PBEsol predicts that Cd4Hg3Te7 in Cm has a computed ε(lowest unoccupied) − ε(highest occupied) of 0.000 eV.

HSE06 gives a neutral N vacancy (next to 3 In and 1 Y) in YIn6GaN8 in P-42m (32-atom cell) a computed ε(lowest unoccupied) − ε(highest occupied) of 0.000 eV.